Computed values

According to r2SCAN, trigonal AlIn2P2Sb (space group P3m1) (using the In2GaP2Sb cell parameters) (remark: without LO-TO splitting) has a highest zone-center phonon of 352 cm⁻¹.
According to MACE-MPA-0 (machine-learned potential), ZrRuN (space group P4/nmm) (remark: without LO-TO splitting) has a highest zone-center phonon of 486 cm⁻¹.
According to HSE06, triclinic In2MnS2Se2 (space group P1) (using the MnGa2S2Se2 cell parameters) (remark: without LO-TO splitting) has a highest zone-center phonon of 342 cm⁻¹.
At the PBEsol level, tetragonal Ga2Se2Te (space group I4_1md) (uniaxially strained by -1% along [001]) (remark: without LO-TO splitting) shows a highest zone-center phonon of 283 cm⁻¹.